1. rhombohedral WSTe in R3m, nanosheet, number of layers: 1: PBE+D3(BJ) (remark: doubtful) IP 4.3 eV
2. monoclinic HfSnSe$_{3}$Te in Cm, nanosheet, layer count 2: PBE+D3(BJ) (remark: doubtful) electron work function 5.4 eV
3. monoclinic Li$_{2}$GaAlO$_{4}$ in C2/m, (010) facet, 4.3 Å slab: HSE06@PBE EA 3.1 eV
4. tetragonal Ti$_{2}$Cu in I4/mmm, (001) facet, 21.2 Å slab: WC density of electronic states g(E) within roughly 0.2 eV on either side of the Fermi level 1.185 states/eV per atom
5. 4H-SiC, (10$\bar{1}$0) facet, film thickness: 8.0 Å, termination: H: HSE06@PBE calculated lowest direct band-gap energy E$_{dir}$ 3.774 eV [expt.: bulk SiC (3C, F-43m): smallest direct gap = 6.0 eV (298 K)]
6. trigonal SiSSe in P3m1, nanosheet, number of layers: 1: PBEsol+D3(BJ) (remark: doubtful) orientationally averaged effective hole mass (harmonic average) 0.386 m_0
7. trigonal MgZnSe$_{2}$ in P3m1: PET-OMAD-S (machine-learned potential) (remark: without LO-TO splitting) highest-frequency Γ mode without LO–TO splitting 288 cm-1
8. HfZr, (11$\bar{2}$0) thin film, approximately 8 Å thick, with Al on the outermost Hf sites: LDA electron work function 3.7 eV
9. monoclinic Mo$_{4}$SSe$_{7}$ in Pm, neutral $\mathrm{S_{Se}}$ defect (site 4 of 7), supercell size: 24 atoms: HSE06@PBE calculated largest spacing between adjacent energy levels near the Fermi level 1.284 eV, calculated energy separation between the highest filled and lowest empty states 1.284 eV
10. Zr$_{2}$TiSnS$_{5}$Se$_{3}$, nanosheet: PBE+SOC (remark: doubtful: it includes the strain energy of another functional's geometry) mixing enthalpy ΔH$_{mix}$ with respect to Zr$_{2}$Sn$_{2}$S$_{5}$Se$_{3}$ and Zr$_{2}$Ti$_{2}$S$_{5}$Se$_{3}$ in the same 2D structure 8.077 meV per atom
11. pyrochroite H$_{2}$MnO$_{2}$, nanosheet, layer count 2: LDA+U (remark: not the ground state) IP 2.6 eV
12. alpha-GeTe in R3m, neutral Te vacancy, 32-atom cell: PBE calculated largest spacing between adjacent energy levels near the Fermi level 0.463 eV, calculated energy separation between the highest filled and lowest empty states 0.463 eV [expt.: undoped GeTe (R3m): optical gap = 0.8 eV (crystalline, approximate absorption edge, probably Burstein-shifted above the true gap)]